Calculated properties

With DFT-PBEsol, we obtain for beta-calcium digermanide (r2SCAN structure) an average carrier speed at the Fermi level of 4.89 ×10⁵ m/s. Calculations on orthorhombic CuS [Cmcm] (r2SCAN structure, axes a < b < c) with DFT-PBEsol yield an average carrier speed at the Fermi level of 5.17 ×10⁵ m/s. With r²SCAN + spin-orbit coupling, we obtain for antiperovskite AlY$_{3}$C (r2SCAN structure) (remark: its Fermi surface is small, so slight doping could change this greatly) an average carrier speed at the Fermi level of 2.64 ×10⁵ m/s. Calculations on BaSi2 [P6/mmm] (r2SCAN structure) with LAK (remark: the lattice has imaginary phonons at 295 K in one or more functionals) yield an average carrier speed at the Fermi level of 7.16 ×10⁵ m/s. With hybrid DFT (HSE06), we obtain for nickel nitride [P6$_{3}$22] (r2SCAN structure) an average carrier speed at the Fermi level of 4.47 ×10⁵ m/s. With DFT (r2SCAN), we obtain for nickel hydride [Fm-3m] (r2SCAN structure) an average carrier speed at the Fermi level of 4.84 ×10⁵ m/s. With hybrid DFT (HSE06), we obtain for the titanium ruthenium silicide TiRuSi [Ima2] (r2SCAN structure, axes c < a < b) an average carrier speed at the Fermi level of 3.48 ×10⁵ m/s. With DFT-PBEsol, we obtain for intermetallic Ca$_{5}$Pt$_{3}$ [I4/mcm] (r2SCAN structure) an average carrier speed at the Fermi level of 4.62 ×10⁵ m/s. With r²SCAN + spin-orbit coupling, we obtain for intermetallic La$_{5}$RuPb$_{3}$ [P6$_{3}$/mcm] (r2SCAN structure) an average carrier speed at the Fermi level of 1.95 ×10⁵ m/s. With DFT (r2SCAN), we obtain for intermetallic Pd$_{2}$PbBi [Cmc2$_{1}$] (r2SCAN structure, axes b < a < c) an average carrier speed at the Fermi level of 6.32 ×10⁵ m/s. With DFT (r2SCAN), we obtain for hcp rhenium [P6$_{3}$/mmc] (r2SCAN structure) (remark: the lattice has imaginary phonons at 295 K in one or more functionals) an average carrier speed at the Fermi level of 7.19 ×10⁵ m/s. With DFT-PBEsol, we obtain for Chevrel-phase lanthanum molybdenum sulfide (r2SCAN structure) an average carrier speed at the Fermi level of 1.68 ×10⁵ m/s. With hybrid DFT (HSE06), we obtain for intermetallic TlBi$_{2}$ [P6/mmm] (r2SCAN structure) (remark: without dispersion, so weakly bound layers or chains may lie too far apart; the lattice has imaginary phonons at 295 K in one or more functionals) an average carrier speed at the Fermi level of 13.8 ×10⁵ m/s. Calculations on BaAl2Si2 [Cmcm] (r2SCAN structure, axes a < c < b) with LAK yield an average carrier speed at the Fermi level of 5.92 ×10⁵ m/s. With DFT (r2SCAN), we obtain for the niobium selenide Nb$_{2}$Se [C2/m] (r2SCAN structure, axes b < c < a) an average carrier speed at the Fermi level of 3.11 ×10⁵ m/s. Calculations on C15 Laves phase Pd$_{2}$Ba [Fd-3m] (r2SCAN structure) with r²SCAN + spin-orbit coupling yield an average carrier speed at the Fermi level of 4.56 ×10⁵ m/s. With DFT (r2SCAN), we obtain for Heusler GaNi$_{2}$Sc (r2SCAN structure) an average carrier speed at the Fermi level of 5.15 ×10⁵ m/s. Calculations on B2 HgMg (r2SCAN structure) with DFT (r2SCAN) yield an average carrier speed at the Fermi level of 15.8 ×10⁵ m/s. With LAK, we obtain for CaCu5-type Cu$_{5}$Y (r2SCAN structure) an average carrier speed at the Fermi level of 7.07 ×10⁵ m/s. With DFT-PBEsol, we obtain for CaZn2Ge2 [I4/mmm] (r2SCAN structure) an average carrier speed at the Fermi level of 7.51 ×10⁵ m/s. Calculations on tantalum monoboride [Cmcm] (r2SCAN structure, axes c < a < b) with hybrid DFT (HSE06) yield an average carrier speed at the Fermi level of 8.71 ×10⁵ m/s. Calculations on Y5Si3 [P63/mcm] (r2SCAN structure) with DFT (r2SCAN) yield an average carrier speed at the Fermi level of 2.49 ×10⁵ m/s. With hybrid DFT (HSE06), we obtain for the lanthanum iridium boride LaIr$_{4}$B$_{4}$ [P4$_{2}$/n] (r2SCAN structure) an average carrier speed at the Fermi level of 4.49 ×10⁵ m/s. Calculations on intermetallic Ba$_{3}$Pt$_{4}$Al$_{4}$ [Cmcm] (r2SCAN structure, axes b < a < c) with DFT (r2SCAN) yield an average carrier speed at the Fermi level of 3.95 ×10⁵ m/s.